Sr5PdAg2 intermetallic [No. 55] was studied in r2SCAN, where its DOS(EF) equals 0.64 per eV per atom.
Within r2SCAN+rVV10, the barium cadmium selenide Ba2CdSe3 [No. 62] is found to have an energy above the hull (EAH) of 0.0 meV/atom, an atomization energy per atom of 4.18 eV atom⁻¹ and a crystallographic density Dx of 5.56 g cm⁻³.
Within r2SCAN, Pd2VSe4 [C2/m] is found to have an average Pd Bader charge of 0.24 e, an average V Bader charge of 1.33 e and an average Se Bader charge of -0.45 e.
the sodium iridium oxide Na3Ir2O6 [No. 148] was studied in r2SCAN, where its Ir–O nearest-neighbor distance equals 1.98 angstrom and its Na–O nearest-neighbor distance equals 2.30 angstrom.
Hf3AuGa3 intermetallic [No. 12] was studied in r2SCAN, where its plasma frequency ωp equals 2.83 eV, its root mean square (RMS) electron velocity on the Fermi surface equals 3.01 ×10⁵ m/s, its bulk resistivity × electron mean free path equals 21.2 ×10⁻¹⁶ Ω m², its smallest principal plasma frequency equals 2.59 eV, its Drude plasma energy (maximum over directions) equals 3.12 eV and its product of resistivity and electron mean free path along the most favourable axis equals 17.5 ×10⁻¹⁶ Ω m².
Within r2SCAN+rVV10, RaPb5Br12 [C2/m] is found to have a mean atomic volume of 36.3 Å³/atom.
Within HSE06, the lithium indium plutonium chloride LiInPu2Cl8 [No. 10] is found to have a calculated smallest direct band-gap energy Eg,dir of 2.53 eV.
the silver osmium fluoride Ag6OsF12 [No. 148] was studied in r2SCAN, where its energy offset ΔE to the next same-spin valence band equals 0.00 eV.
the calcium nickel arsenide CaNiAs [No. 187] was studied in r2SCAN, where its C11 equals 177 GPa, its C12 equals 83.9 GPa, its C13 equals 41.1 GPa, its C33 equals 100 GPa and its C44 equals 36.5 GPa.
Within r2SCAN, the vanadium iron boride V11FeB8 [No. 10] is found to have a Fe local moment of 2.19 μB.
Ti5Pd6Zn intermetallic [No. 71] was studied in r2SCAN, where its Ti 3d PDOS per atom integrated over occupied states equals 2.8, its Ti 3d-band center vs. EF (occupied states) equals -1.95 eV, its Pd 4d PDOS per atom integrated over occupied states equals 9.2, its Pd 4d-band center vs. EF (occupied states) equals -3.88 eV, its Zn 3d PDOS per atom integrated over occupied states equals 10 and its Zn 3d-band center vs. EF (occupied states) equals -7.43 eV.
Pt3Sn2 [Cmcm] was studied in r2SCAN, where its Pt–Sn nearest-neighbor distance equals 2.67 angstrom.
Ca6SiBi2 [P-62m] was studied in r2SCAN+rVV10, where its E_f equals -0.75 eV atom⁻¹.
the sodium aluminum oxide Na14Al4O13 [No. 14] was studied in HSE06, where its calculated smallest direct band-gap energy Eg,dir equals 4.21 eV and its calculated band gap with SOC equals 4.14 eV.
Within r2SCAN, the lanthanum gallium oxide La3Ga5O12 [No. 230] is found to have a K/μ of 2.11, a longitudinal speed of sound of 6.47 km/s, a sound velocity vT (shear mode) of 3.49 km/s, a mean sound speed of 3.89 km/s, a Debye temp. of 497 K and a theoretical minimum κL of 1.4 W/(m K).
Within r2SCAN, GdHS [No. 187] is found to have a mean atomic volume of 15.7 Å³/atom.